Crystal	System	Method	Remark	Result
In-site-doped InP (F-43m) with 3.1×10²⁰ Sn atoms per cm³ (1.56% of that sublattice)	periodic array of neutral dopants, at the undoped r2SCAN+rVV10 lattice	r2SCAN meta-GGA	not checked against measurements	change from spin-orbit coupling in the Fermi level's depth in the band (undoped host with as many electrons in rigid bands) -0.002 eV
Si-site-doped SiGe (F-43m) with 3.7×10²⁰ Al atoms per cm³ (1.56% of that sublattice)	ordered alloy, periodic array of neutral dopants, at the undoped r2SCAN lattice	r2SCAN meta-GGA	not checked against measurements	change from spin-orbit coupling in the Fermi level's depth in the band (undoped host with as many holes in rigid bands) 0.053 eV